Compound, Case, Theory, Remark, Energy of dissociation at 0 K [eV]
reaction OsF₃⁺(g) → OsF₂⁺(g) + F(g), -, ωB97M-V//ωB97X-D3(BJ), not checked against measurements, 4.09
reaction CoCl₂(NH₂)⁺(g) → CoCl₂(g) + NH₂⁺(g), -, ωB97M-V//ωB97X-D3(BJ), not checked against measurements, 2.55
BH⁺ + CO dissociation channel of isolated BH(CO)⁺, -, ωB97M-V//ωB97X-D3(BJ), not checked against measurements, 2.45
gas-phase dissociation AsCl2(NHMe)⁻ → AsCl(NHMe)⁻ + Cl, -, ωB97M-V//ωB97X-D3(BJ), not checked against measurements, 3.35
the gas-phase dissociation BBr2I⁺ → BBrI + Br⁺, -, ωB97M-V//ωB97X-D3(BJ), not checked against measurements, 6.27
TaHF₄⁻(g) → TaHF₃⁻(g) + F(g), -, ωB97M-V//ωB97X-D3(BJ), not checked against measurements, 5.98
the gas-phase dissociation CClI3⁺ (rearranged) → CClI2 + I⁺, -, ωB97M-V//ωB97X-D3(BJ), not checked against measurements, 2.77
reaction AsH(NH₂)⁺(g) → As(NH₂)(g) + H⁺(g), -, ωB97M-V//ωB97X-D3(BJ), not checked against measurements; a ground state's spin is unsure, 8.99
gas-phase dissociation AlMe3(NH3)⁺ → AlMe3 + NH3⁺, -, ωB97M-V//ωB97X-D3(BJ), not checked against measurements, 3.08
gas-phase GeH₃ elimination from Zn(GeH₃)Cl⁻ yielding ZnCl⁻, -, ωB97M-V//ωB97X-D3(BJ), not checked against measurements, 1.49
the gas-phase dissociation SiH2(SH)⁺ → SiH(SH)⁺ + H, -, ωB97M-V//ωB97X-D3(BJ), not checked against measurements, 3.79
gas-phase dissociation SnCl3(NEt2)⁻ → SnCl3⁻ + NEt2, -, ωB97M-V//ωB97X-D3(BJ), not checked against measurements, 0.34
reaction SO(OH)₂⁺(g) → SO₂(OH)⁺(g) + H(g), parent molecule: sulfurous acid, ωB97M-V//ωB97X-D3(BJ), not checked against measurements, 3.02
gas-phase dissociation Rh(acac)(CO)⁻ → Rh(CO) + acac⁻, acac: acetylacetonato, ωB97M-V//ωB97X-D3(BJ), not checked against measurements, 2.04
the gas-phase dissociation AlCl3(py)⁻ → AlCl3⁻ + pyridine, py: pyridine, ωB97M-V//ωB97X-D3(BJ), not checked against measurements, 1.88
gas-phase dissociation Ru(allyl)(CO)⁻ → Ru(CO)⁻ + allyl, -, ωB97M-V//ωB97X-D3(BJ), "not checked against measurements; unsure, as CCSD(T) disagrees; a ground state's spin is unsure", 2.76